Computed values

trigonal Ni2AlSi2 (P-3m1, no. 164) by DFT-r2SCAN -> E_form -0.42 eV per atom
trigonal Li3AmAs2 (P-3m1, no. 164) by DFT-r2SCAN -> electric field gradient Vzz at As 2.81 ×10²¹ V/m², asymmetry parameter η of the As EFG tensor 0.00, size of the As NMR quadrupolar coupling CQ 21.2 MHz, highest nuclear quadrupole resonance frequency of arsenic 10.6 MHz
tetragonal CuGa3 (P4/mmm, no. 123) by DFT-r2SCAN -> E_form 0.07 eV per atom
cubic perovskite BaGeO3 by DFT-r2SCAN -> B/G 1.38, P-wave velocity VP 6.84 km/s, vt 4.15 km/s, mean sound speed 4.59 km/s, T_Debye 596 K, κ_min 1.6 W/m·K
tetragonal PrCu4Al8 (I4/mmm, no. 139) by DFT-r2SCAN -> electron occupation of the 5d subshell per praseodymium atom 2.8, occupied Pr 5d band center relative to the Fermi level -2.87 eV, electron occupation of the 3d subshell per copper atom 9.7, occupied Cu 3d band center relative to the Fermi level -4.30 eV, electron occupation of the 3p subshell per aluminum atom 2.3, occupied Al 3p band center relative to the Fermi level -4.31 eV
cubic TlFeC3O4N (P213, no. 198) by DFT-r2SCAN -> band gap pressure coefficient -78.2 meV/GPa, calculated slope of Eg versus the natural logarithm of volume 0.93 eV, calculated derivative of the smallest direct gap with respect to ln V 0.87 eV, bulk modulus −V(∂P/∂V) 11.9 GPa
tetragonal Na2NiNpO6 (I4/mmm, no. 139) by r2SCAN+U -> mh* (ab plane) 2.4 m₀, hole effective mass along the c axis 1.2 m₀
monoclinic BaCd(SO4)2 (C2/m, no. 12) by DFT-r2SCAN -> conduction-band effective mass 0.60 m₀
hexagonal Hf3C2S (P63/mmc, no. 194) by DFT-r2SCAN -> E_form -1.36 eV per atom
orthorhombic DyNiGa (Pnma, no. 62) by DFT-r2SCAN (remark: metallic, and in good metals electrons carry most of the heat) -> B/G 3.65, P-wave velocity VP 3.86 km/s, vt 1.73 km/s, mean sound speed 1.95 km/s, T_Debye 224 K, κ_min 0.60 W/m·K
orthorhombic CuSeO3 (Pbca, no. 61) by DFT-r2SCAN -> band gap pressure coefficient -7.9 meV/GPa, calculated slope of Eg versus the natural logarithm of volume 0.41 eV, calculated derivative of the smallest direct gap with respect to ln V 0.45 eV, logarithmic volume derivative of the magnetic moment -0.07, bulk modulus −V(∂P/∂V) 52.0 GPa
monoclinic Li2PaTiSe4 (P2/m, no. 10) by DFT-r2SCAN -> dNN(Li–Se) 2.72 Å, dNN(Ti–Se) 2.72 Å, dNN(Pa–Se) 2.82 Å
Ba3SbP (Cmmm) by r2SCAN+rVV10 -> G-modulus 12.4 GPa, Young's modulus 32.5 GPa, lateral contraction ratio ν 0.31, mass density 4.53 g/cm3, bulk modulus −V(∂P/∂V) 29.1 GPa, universal anisotropy 0.75
rhombohedral PtSnSi (R-3m, no. 166) by DFT-r2SCAN -> electron occupation of the 3p subshell per silicon atom 2.6, occupied Si 3p band center relative to the Fermi level -4.81 eV
tetragonal Cr2FeB2 (P4/mbm, no. 127) by DFT-r2SCAN -> electric field gradient Vzz at Cr 0.98 ×10²¹ V/m², asymmetry parameter η of the Cr EFG tensor 0.92, size of the Cr NMR quadrupolar coupling CQ 3.55 MHz, highest nuclear quadrupole resonance frequency of chromium 2.01 MHz, electric field gradient Vzz at Fe 1.26 ×10²¹ V/m², asymmetry parameter η of the Fe EFG tensor 0.00
orthorhombic WCrB (Pnma, no. 62) by DFT-r2SCAN -> elastic constant C11 575 GPa, elastic constant C12 262 GPa, elastic constant C13 197 GPa, elastic constant C22 540 GPa, elastic constant C23 206 GPa, elastic constant C33 582 GPa
monoclinic Au3Bi2Sb2 (C2/m, no. 12) by r2SCAN+rVV10 -> dNN(Au–Sb) 2.81 Å, dNN(Au–Bi) 2.83 Å
monoclinic C2H5N4Cl (P21, no. 4) by r2SCAN+rVV10 -> electron effective mass me* along the a direction 1.6 m₀, conduction-band effective mass along b 15 m₀
monoclinic CuAmBr6 (C2/m, no. 12) by r2SCAN+U+rVV10 -> Cu 3d PDOS at EF (states/eV/Cu atom) 0.009, Am 6d PDOS at EF (states/eV/Am atom) 0.004, Am 5f PDOS at EF (states/eV/Am atom) 0.70, Br 4p PDOS at EF (states/eV/Br atom) 0.12
monoclinic Na9U3Si4O20F2 (P2/m, no. 10) by r2SCAN+U -> B/G 1.96, P-wave velocity VP 5.13 km/s, vt 2.83 km/s, mean sound speed 3.15 km/s, T_Debye 395 K, κ_min 1.1 W/m·K
monoclinic Hf4Rh5Pt (C2/m, no. 12) by DFT-r2SCAN -> imaginary part of the dielectric constant due to interband transitions at 3 eV 17, imaginary part of the dielectric constant due to interband transitions at 5 eV 14
orthorhombic TiNb2Si6 (C222, no. 21) by DFT-r2SCAN -> elastic constant C44 126 GPa, elastic constant C55 128 GPa, elastic constant C66 150 GPa
Zr6Nb2O17 (C2) by DFT-HSE06 -> calculated minimum vertical gap between the valence and conduction bands 4.55 eV, calculated band-gap energy (incl. SOC) 4.46 eV
tetragonal Tl2FeVF6 (I4/mmm, no. 139) by DFT-HSE06 -> calculated Eg 2.37 eV